DFT results

* Sn2Si3 (space group Imm2, No. 44), under +1.5% shear between [100] and [001]: PET-OMAD-S (machine-learned potential) E_strain 0.664 meV/atom, shear stress σs 0.548 GPa
* high quartz (SiO2), +4.5% [1-100] uniaxial strain: DFT-PBEsol E_strain 10.57 meV/atom, axial stress under uniaxial loading (tensile positive) 5.705 GPa
* Ge3Si (space group P-6m2, No. 187), +1% [0001] uniaxial strain: DFT-PBEsol E_strain 1.050 meV/atom, axial stress under uniaxial loading (tensile positive) 1.600 GPa
* Nb2TaCN2 (space group C2, No. 5), +3.6% (100) biaxial strain, out-of-plane dimension fixed: DFT (LDA) E_strain 62.16 meV/atom, average in-plane normal stress (+ tensile, − compressive) 23.93 GPa
* GeSi3 (space group P2/m, No. 10), +2.4% (001) biaxial strain, out-of-plane dimension fixed: DFT-PBEsol E_strain 15.26 meV/atom, average in-plane normal stress (+ tensile, − compressive) 4.739 GPa
* SnO (space group Pmn21), +1% uniaxial strain along [001]: PET-OMAD-S+D3(BJ) (machine-learned potential) (remark: doubtful: it relaxed to a cell whose proportions differ from the given one's by over 8%) E_strain 0.179 meV/atom, axial stress under uniaxial loading (tensile positive) 0.329 GPa
* Zn2MgO3 (space group Imm2, No. 44), under +5.4% shear between [001] and [100]: rigid-ion Morse (force field) E_strain 6.959 meV/atom, shear stress σs 3.511 GPa
* Ta2LiRbO6 (space group Pmm2, No. 25), -1% [100] uniaxial strain: DFT-PBEsol E_strain 1.476 meV/atom, axial stress under uniaxial loading (tensile positive) -3.510 GPa
* SnPbGeTe4, atomically thin sheet, +0.8% in-plane biaxial strain: PET-OMat-S (machine-learned potential) E_strain 0.597 meV/atom, mean normal membrane stress (tension positive) 0.513 N/m
* GaB4N3P2 (space group R3m, No. 160), (0001) biaxial strain, ε = +2%: DFT-PBEsol E_strain 10.40 meV/atom, average in-plane normal stress (+ tensile, − compressive) 8.879 GPa
* SrAg4AsSb (space group R3m), -2.4% uniaxial strain along [0001], other dimensions held: PET-OMAD-S (machine-learned potential) E_strain 3.305 meV/atom, axial stress under uniaxial loading (tensile positive) -2.136 GPa
* CoFeMn2 (space group P4/mmm, No. 123), -1% [001] uniaxial strain: MEAM (force field) E_strain 0.394 meV/atom, axial stress under uniaxial loading (tensile positive) -1.098 GPa
* tetragonal ZrO2, +1% [110] uniaxial strain: DFT-PBE E_strain 1.373 meV/atom, axial stress under uniaxial loading (tensile positive) 3.816 GPa
* CrN (space group P-6m2), +1.12% shear strain between [1-100] and [11-20]: CHGNet 0.3.0 (machine-learned potential) E_strain 0.215 meV/atom, shear stress σs 0.726 GPa
* NiO (space group R-3m, No. 166), -2% [11-20] uniaxial strain: rigid-ion Morse (force field) E_strain 3.486 meV/atom, axial stress under uniaxial loading (tensile positive) -6.145 GPa
* Ge3BiGaTe6 (space group R3m, No. 160), +2.4% (0001) biaxial strain, out-of-plane dimension fixed: rev-vdW-DF2 E_strain 8.759 meV/atom, average in-plane normal stress (+ tensile, − compressive) 1.965 GPa
* Al2YLaO6 (space group I-42m, No. 121), (001) biaxial strain, ε = -1.5%: DFT-PBE E_strain 5.232 meV/atom, average in-plane normal stress (+ tensile, − compressive) -5.096 GPa
* BaPb2As2O8 (space group P1), +1% biaxial strain in the (010) plane: SevenNet-l3i5 (machine-learned potential) E_strain 0.809 meV/atom, average in-plane normal stress (+ tensile, − compressive) 0.776 GPa
* PdNi (space group P-3m1), -1% biaxial strain in the (0001) plane: MACE-MPA-0 (machine-learned potential) E_strain 2.795 meV/atom, average in-plane normal stress (+ tensile, − compressive) -3.455 GPa
* GaTlSeTe (space group Fmmm, No. 69), +1% [100] uniaxial strain: PET-OMat-S (machine-learned potential) E_strain 0.588 meV/atom, axial stress under uniaxial loading (tensile positive) 0.628 GPa
* SnSiS2Se2 (space group C2, No. 5), (001) biaxial strain, ε = +1.5%: CHGNet 0.3.0 (machine-learned potential) E_strain 0.740 meV/atom, average in-plane normal stress (+ tensile, − compressive) 0.268 GPa
* CoGe2 (space group Cmce, No. 64), (001) biaxial strain, ε = +0.5%: PET-MAD-S 1.6 (machine-learned potential) E_strain 0.477 meV/atom, average in-plane normal stress (+ tensile, − compressive) 1.122 GPa
* AlGa2As3 (space group Imm2, No. 44), (001) biaxial strain, ε = -0.8%: DFT-PBEsol E_strain 1.006 meV/atom, average in-plane normal stress (+ tensile, − compressive) -0.896 GPa
* HfZr3O8 (space group P-4m2), +1.5% biaxial strain in the (100) plane: PET-OMat-S (machine-learned potential) E_strain 3.943 meV/atom, average in-plane normal stress (+ tensile, − compressive) 3.505 GPa